Simulation summary

Q: What does DFT-r2SCAN give for Mg4PdBi (C2/c)?
A: The absorption cross section per unit volume of a small sphere in water from 400 to 700 nm is 14 μm²/μm³ and the absorption cross section per unit volume of a small sphere in water from 700 to 1350 nm is 4.0 μm²/μm³.

Task: estimate the r²SCAN+rVV10 result for C3H5BrN2O (P21/c).
Answer: K/G 2.60, speed of sound (longitudinal) 3.35 km s⁻¹, transverse sound velocity 1.69 km s⁻¹, average sound velocity 1.89 km s⁻¹, Debye temperature (Θ<sub>D</sub>) 254 K and minimal lattice thermal conductivity (k<sub>min</sub>) 0.76 W/(m·K)

Q: What does DFT-r2SCAN give for Al<sub>4</sub>MnBa (Pmma, #51)?
A: The g(E<sub>F</sub>) is 0.29 per eV per atom.

Task: estimate the DFT-r2SCAN result for PdCoSe<sub>4</sub> (P2<sub>1</sub>/c, #14).
Answer: ΔE<sub>f</sub> -0.29 eV atom⁻¹

Task: estimate the DFT-r2SCAN result for BaMgAu2In (I-4m2).
Answer: calculated VBM–CBM gap 0.00 eV

Q: What does r²SCAN+rVV10 give for C<sub>10</sub>H<sub>6</sub>Br<sub>2</sub>Cl<sub>2</sub>CuF<sub>2</sub>N<sub>2</sub> (P2<sub>1</sub>/c, #14)?
A: The spacing between the uppermost valence band and the next one of like spin is 0.00 eV and the magnitude of the VBM offset between spin channels is 0.66 eV.

Task: estimate the r²SCAN shifted to the HSE06 gap result for Hf<sub>2</sub>ON<sub>2</sub> (P1, #1).
Answer: 589 nm refractive index along an indicatrix axis inclined at 34° to a 2.57, refractive index at 589 nm in a direction 33° from the b axis 2.58 and 589 nm refractive index for polarization 40° off the c-axis 2.60

Task: estimate the DFT-r2SCAN result for Ga<sub>3</sub>Zn (Pm-3m, #221).
Answer: shortest Zn–Ga bond length 2.88 Å

Task: estimate the r²SCAN + spin-orbit coupling result for KTe3O6F (R-3).
Answer: valence-band spin splitting 0.00 meV, coefficient α of the SOC-induced valence-band spin splitting 0.00 eV Å, spin splitting of the conduction band 0.00 meV and spin-splitting strength α in the conduction band 0.00 eV Å

Q: What does r²SCAN+rVV10 give for C6H22N4OS3Sn (P-1)?
A: The elastic constant C<sub>24</sub> is 1.5 GPa, the elastic constant C<sub>25</sub> is -0.1 GPa, the elastic constant C<sub>26</sub> is 1.3 GPa, the elastic constant C<sub>34</sub> is -1.7 GPa, the elastic constant C<sub>35</sub> is -0.6 GPa and the elastic constant C<sub>36</sub> is 0.1 GPa.

Q: What does DFT-r2SCAN give for CdRbPO<sub>4</sub> (P2<sub>1</sub>/m, #11)?
A: The m<sub>e</sub>* is 0.51 m_0.

Q: What does r²SCAN+rVV10 shifted to the HSE06 gap give for C<sub>4</sub>H<sub>8</sub>Li<sub>2</sub>O<sub>8</sub> (P-1, #2)?
A: The refractive index at 589 nm in a direction 20° from the b axis is 1.54, the refractive index at 589 nm nearly normal to the ab plane is 1.57 and the 589 nm refractive index along an indicatrix axis inclined at 10° to a is 1.60.

Task: estimate the DFT-r2SCAN result for Ta<sub>2</sub>Ca<sub>4</sub>O<sub>9</sub> (Pbcn, #60).
Answer: mean net atomic charge of Ca from Bader analysis 1.59 e, mean net atomic charge of Ta from Bader analysis 2.97 e and mean net atomic charge of O from Bader analysis -1.36 e

Q: What does DFT-r2SCAN give for ZrBaSi<sub>2</sub>O<sub>7</sub> (C2, #5)?
A: The shortest Si–O bond length is 1.61 Å, the shortest Zr–O bond length is 2.05 Å and the shortest Ba–O bond length is 2.53 Å.

Task: estimate the r²SCAN+U result for Pt<sub>2</sub>NiO<sub>6</sub> (P-31m, #162).
Answer: Bader volume averaged over Ni sites 9.1 Å^3, Bader volume averaged over Pt sites 11.8 Å^3 and Bader volume averaged over O sites 10.6 Å^3

Q: What does DFT-r2SCAN give for Al<sub>4</sub>AgSr (Cmcm, #63)?
A: The unscreened Drude plasma energy is 4.45 eV, the unscreened plasma energy (minimum over polarisation directions) is 3.52 eV, the lowest plasmon frequency is 13.19 eV, the plasmonic quality factor −ε<sub>1</sub>/ε<sub>2</sub> at 633 nm is 0.42, the solar absorptance at zero transmittance is 32 % and the visible light transmittance of a 10 nm film is 15 %.

Task: estimate the r²SCAN shifted to the HSE06 gap result for Rb2HgF6 (Fm-3m).
Answer: optical absorption coefficient for vertical transitions at a wavelength of 589 nm 0.00 per μm and ideal PCE at 0.5 μm absorber thickness (direct transitions only) 8.2 %

Task: estimate the DFT-r2SCAN result for Au<sub>9</sub>Ca<sub>3</sub>Si<sub>2</sub> (Pnnm, #58).
Answer: Bader volume averaged over Ca sites 13.2 Å^3, Bader volume averaged over Au sites 23.7 Å^3 and Bader volume averaged over Si sites 12.9 Å^3

Q: What does DFT-r2SCAN give for Rb2BaMo2O8 (R-3m)?
A: The elastic constant C<sub>11</sub> is 53.0 GPa, the elastic constant C<sub>12</sub> is 27.0 GPa, the elastic constant C<sub>13</sub> is 26.2 GPa, the elastic constant C<sub>33</sub> is 80.2 GPa, the elastic constant C<sub>44</sub> is 15.3 GPa and the elastic constant C<sub>14</sub> is -0.2 GPa.

Q: What does r²SCAN + spin-orbit coupling give for Rb4CaZn3F12 (Im-3m)?
A: The valence-band spin splitting is 0.00 meV, the coefficient α of the SOC-induced valence-band spin splitting is 0.00 eV Å, the spin splitting of the conduction band is 0.00 meV and the spin-splitting strength α in the conduction band is 0.00 eV Å.

Task: estimate the DFT-r2SCAN result for NaBiWO<sub>8</sub>Se (I-4, #82).
Answer: incompressibility K 81.4 GPa

Q: What does r²SCAN+rVV10 give for C<sub>16</sub>H<sub>18</sub>Cl<sub>2</sub>N<sub>2</sub>Pd (P-1, #2)?
A: The energy spacing of the two uppermost valence bands is 0.01 eV.

Task: estimate the r²SCAN+rVV10 shifted to the HSE06 gap result for Na<sub>3</sub>AsSe<sub>3</sub> (P2<sub>1</sub>3, #198).
Answer: E<sub>onset</sub> (direct absorption, α = 10/μm) 2.90 eV, optical absorption coefficient for vertical transitions at a wavelength of 589 nm 0.00 per μm and ideal PCE at 0.5 μm absorber thickness (direct transitions only) 5.9 %

Q: What does DFT-r2SCAN give for V<sub>3</sub>TaC<sub>2</sub> (Imma, #74)?
A: The avg. Im ε<sub>inter</sub> for λ from 800 to 2500 nm is 36.

Q: What does DFT-r2SCAN give for GaZnF<sub>6</sub> (R-3, #148)?
A: The ΔE<sub>f</sub> is -2.35 eV atom⁻¹.

Q: What does DFT-r2SCAN give for L21 Co<sub>2</sub>ScGe?
A: The wavelength of the reflectance dip is 690 nm and the dip reflectance is 43 %.

Q: What does DFT-r2SCAN give for Ga<sub>2</sub>ZnCu<sub>5</sub> (P4/mmm, #123)?
A: The wavelength of the reflectance dip is 620 nm and the dip reflectance is 36 %.

Q: What does r²SCAN+rVV10 give for Sr<sub>3</sub>Na<sub>3</sub>SbP<sub>2</sub> (P-62m, #189)?
A: The m<sub>e</sub>* is 0.31 m_0.

Task: estimate the r²SCAN+rVV10 result for the 121Sb Mössbauer spectrum of PtSbTe (Pmn21).
Answer: isomer shift at Sb nuclei (InSb standard) -1.84 mm/s, eQV_zz(Sb) -9.98 mm/s, antimony electric field gradient (V<sub>zz</sub>) 22.8 ×10²¹ V/m² and Sb quadrupolar asymmetry parameter η<sub>Q</sub> 0.03

Q: What does DFT-r2SCAN give for Au<sub>3</sub>Mg<sub>9</sub>Ba (C2/m, #12)?
A: The 5p orbital population per Ba atom (occupied states) is 6.0, the centroid of the occupied Ba 5p PDOS (E<sub>F</sub> = 0) is -13.65 eV, the 5d orbital population per Au atom (occupied states) is 9.8 and the centroid of the occupied Au 5d PDOS (E<sub>F</sub> = 0) is -4.96 eV.

Task: estimate the r²SCAN+rVV10 result for PtGeSe<sub>4</sub> (C2/m, #12).
Answer: elastic constant C<sub>44</sub> 59.5 GPa, elastic constant C<sub>55</sub> 18.9 GPa, elastic constant C<sub>66</sub> 13.5 GPa, elastic constant C<sub>15</sub> -2.6 GPa, elastic constant C<sub>25</sub> -3.0 GPa and elastic constant C<sub>35</sub> -20.5 GPa

Task: estimate the DFT-r2SCAN result for wurtz-kesterite copper zinc silicon sulfide.
Answer: elastic constant C<sub>46</sub> 0.1 GPa